HSE06 run on monoclinic IGZO [P2/m], W on the In site (W_In), Ga and Zn ordered in rows, charge +1, spin 1, on the In site with 6 O at a mean 2.19 Å, about C2h symmetry, nucleus: W with 6 O at 2.02 to 2.13 Å, part of the defect and with the most spin (remark: sensitive to the k-mesh) finished: N↑ − N↓ in the atom's Voronoi cell = 1.537 electrons, site-projected net spin of s character (PAW sphere) = 0.113 electrons, N_p↑ − N_p↓ in the atom's PAW sphere = 0.004 electrons, atomic d spin population ρ_d (PAW sphere) = 1.454 electrons, f-projected spin magnetization within the atom's PAW sphere = 0.001 electrons
r²SCAN on HSE06 geometries run on wurtzite zinc oxide [P6₃mc], Bi on the Zn site (Bi_Zn), charge +2, spin 1/2, about C3v symmetry, nucleus: Bi with 4 O at 2.10 to 2.11 Å, part of the defect, 2.1 Å from the atom with the most spin finished: N↑ − N↓ in the atom's Voronoi cell = 0.134 electrons
DD-PBE0 on HSE06 geometries run on cubic carbon [Fd-3m], Ti substitutional (Ti_C), charge +1, spin 1/2, about C1 symmetry, nucleus: Ti with 12 C at 1.81 to 2.61 Å, part of the defect and with the most spin finished: N↑ − N↓ in the atom's Voronoi cell = 0.192 electrons
HSE06 run on 4H-silicon carbide [P6₃mc], Au on the Si site (Au_Si), 4H polytype, charge -2, spin 1/2, on the hexagonal site of Si, about Cs symmetry, nucleus: Si with 4 C at 1.80 to 1.90 Å, 3.12 Å from the atom with the most spin, mean of 2 alike finished: N↑ − N↓ in the atom's Voronoi cell = 0.005 electrons, site-projected net spin of s character (PAW sphere) = 0.001 electrons, N_p↑ − N_p↓ in the atom's PAW sphere = 0.002 electrons, atomic d spin population ρ_d (PAW sphere) = 0.001 electrons
DD-PBE0 on HSE06 geometries run on ferroelectric orthorhombic hafnium oxide, Y-Y pair (Y_Hf–Y_Hf), charge -1, spin 1/2, about C1 symmetry, nucleus: Hf with 7 O at 2.05 to 2.21 Å, 2.15 Å from the atom with the most spin (remark: this charge is never the stable one; the electron may be partly the host's own) finished: N↑ − N↓ in the atom's Voronoi cell = -0.017 electrons
DD-PBE0 on HSE06 geometries run on tetragonal strontium titanate [I4/mcm], Ni on the Ti site (Ni_Ti), charge -2, spin 1, about C4h symmetry, nucleus: Ni with 6 O at 2.04 Å, part of the defect and with the most spin (remark: some of the distortion may be the host's own) finished: N↑ − N↓ in the atom's Voronoi cell = 1.698 electrons
HSE06 run on diamond cubic silicon [Fd-3m], S-Bi pair (S_Si–Bi_Si), charge 0, spin 1/2, about Cs symmetry, nucleus: Si with 1 S at 2.30 Å and 3 Si at 2.33 to 2.36 Å, 4.0 Å from the atom with the most spin (remark: probably depends on the cell's size) finished: N↑ − N↓ in the atom's Voronoi cell = 0.081 electrons, site-projected net spin of s character (PAW sphere) = 0.002 electrons, N_p↑ − N_p↓ in the atom's PAW sphere = 0.025 electrons, atomic d spin population ρ_d (PAW sphere) = 0.001 electrons
DD-PBE0 on HSE06 geometries run on monoclinic ZrO2 [P21/c], Cl on O's site next to Ta on Zr's site, charge +1, spin 1/2, on the O site with 3 Zr at a mean 2.09 Å, about C1 symmetry, nucleus: Zr with 7 O at 2.04 to 2.25 Å, 3.34 Å from the atom with the most spin finished: N↑ − N↓ in the atom's Voronoi cell = 0.014 electrons
r²SCAN on HSE06 geometries run on zinc-blende GaP [F-43m], O on P's site next to a vacancy of Ga, charge 0, spin 1, about C3v symmetry, nucleus: P with 3 Ga at 2.34 to 2.36 Å, with the most spin, mean of 3 alike finished: N↑ − N↓ in the atom's Voronoi cell = 0.436 electrons
r²SCAN on HSE06 geometries run on HZO [Pc], H-Y pair (Hᵢ–Y_Hf), polar orthorhombic phase, Hf and Zr in alternate (001) planes, charge -1, spin 1/2, about C1 symmetry, nucleus: Zr with 7 O at 2.03 to 2.30 Å, 3.55 Å from the atom with the most spin (remark: this charge is never the stable one) finished: N↑ − N↓ in the atom's Voronoi cell = 0.010 electrons
HSE06 run on hexagonal La2O3 [P-3m1], F on O's site next to a vacancy of La, charge -3, spin 1/2, on the O site with 4 La at a mean 2.39 Å, about Cs symmetry, nucleus: La with 6 O at 2.38 to 2.73 Å and 1 F at 2.48 Å, with the most spin, mean of 2 alike finished: N↑ − N↓ in the atom's Voronoi cell = 0.080 electrons, N_p↑ − N_p↓ in the atom's PAW sphere = 0.003 electrons, atomic d spin population ρ_d (PAW sphere) = 0.034 electrons, f-projected spin magnetization within the atom's PAW sphere = 0.009 electrons
DD-PBE0 on HSE06 geometries run on wurtzite aluminum nitride, Zn-Hf pair (Zn_Al–Hf_Al), charge -1, spin 1/2, about Cs symmetry, nucleus: Zn with 4 N at 2.00 to 2.05 Å, part of the defect, 3.05 Å from the atom with the most spin finished: N↑ − N↓ in the atom's Voronoi cell = 0.000 electrons
r²SCAN on HSE06 geometries run on wurtzite GaN [P63mc], Al on Ga's site next to Mn on Ga's site, charge 0, spin 2, about Cs symmetry, nucleus: Ga with 4 N at 1.94 to 1.95 Å, 3.2 Å from the atom with the most spin, mean of 2 alike finished: N↑ − N↓ in the atom's Voronoi cell = 0.012 electrons
PBEsol on HSE06 geometries run on cubic indium phosphide [F-43m], vacancy-Se pair (V_P–Se_P), charge +1, spin 1/2, about C1 symmetry, nucleus: P with 4 In at 2.54 to 2.57 Å, 6.46 Å from the atom with the most spin (remark: this charge is never the stable one) finished: N↑ − N↓ in the atom's Voronoi cell = 0.056 electrons
DD-PBE0 on HSE06 geometries run on zinc blende SiGe, interstitial W (Wᵢ), an ordered alloy, charge +1, spin 1/2, about C3v symmetry, nucleus: Si with 4 Ge at 2.39 to 2.41 Å, 4.6 Å from the atom with the most spin, mean of 6 alike (remark: sensitive to the k-mesh) finished: N↑ − N↓ in the atom's Voronoi cell = 0.003 electrons
HSE06 run on rutile tin dioxide [P4₂/mnm], Cd on the Sn site (Cd_Sn), charge -1, spin 1/2, about C2h symmetry, nucleus: Sn with 6 O at 1.98 to 2.08 Å, 3.89 Å from the atom with the most spin, mean of 2 alike finished: N↑ − N↓ in the atom's Voronoi cell = 0.000 electrons, site-projected net spin of s character (PAW sphere) = -0.001 electrons
r²SCAN on HSE06 geometries run on argutite (germanium dioxide), Ni on the Ge site (Ni_Ge), charge -2, spin 1, about D2h symmetry, nucleus: O with 2 Ge at 1.81 Å and 1 Ni at 1.99 Å, 1.99 Å from the atom with the most spin, mean of 4 alike finished: N↑ − N↓ in the atom's Voronoi cell = 0.047 electrons
HSE06 run on germanium-I, W substitutional (W_Ge), at the measured lattice, charge -1, spin 1/2, about D2d symmetry, nucleus: Ge with 1 W at 2.45 Å and 3 Ge at 2.45 to 2.46 Å, 2.45 Å from the atom with the most spin, mean of 4 alike finished: N↑ − N↓ in the atom's Voronoi cell = 0.006 electrons, site-projected net spin of s character (PAW sphere) = -0.006 electrons, N_p↑ − N_p↓ in the atom's PAW sphere = -0.016 electrons, atomic d spin population ρ_d (PAW sphere) = 0.008 electrons
DD-PBE0 on HSE06 geometries run on α-quartz silica [P3₂21], Cu-Zr pair (Cuᵢ–Zr_Si), charge 0, spin 1/2, about C1 symmetry, nucleus: Si with 4 O at 1.59 to 1.62 Å, 4.74 Å from the atom with the most spin (remark: this charge is never the stable one) finished: N↑ − N↓ in the atom's Voronoi cell = 0.002 electrons
HSE06 run on zinc-blende GaAs [F-43m], Ir on Ga's site, charge +1, spin 1/2, about C3v symmetry, nucleus: Ir with 4 As at 2.38 to 2.40 Å, part of the defect and with the most spin (remark: sensitive to the k-mesh) finished: N↑ − N↓ in the atom's Voronoi cell = 0.439 electrons, site-projected net spin of s character (PAW sphere) = 0.019 electrons, N_p↑ − N_p↓ in the atom's PAW sphere = 0.015 electrons, atomic d spin population ρ_d (PAW sphere) = 0.314 electrons, f-projected spin magnetization within the atom's PAW sphere = -0.001 electrons
DD-PBE0 on HSE06 geometries run on beta-Ga2O3 [C2/m], Pd on Ga's site, charge -1, spin 1, on the Ga site with 6 O at a mean 2.00 Å, about Cs symmetry, nucleus: Ga with 4 O at 1.84 Å, 3.29 Å from the atom with the most spin finished: N↑ − N↓ in the atom's Voronoi cell = 0.000 electrons
DD-PBE0 on HSE06 geometries run on C-type yttrium oxide, Zr-F pair (Zr_Y–F_O), charge -1, spin 1/2, on the Y site with 6 O at a mean 2.28 Å, about C1 symmetry, nucleus: Y with 6 O at 2.23 to 2.36 Å, 3.76 Å from the atom with the most spin finished: N↑ − N↓ in the atom's Voronoi cell = 0.117 electrons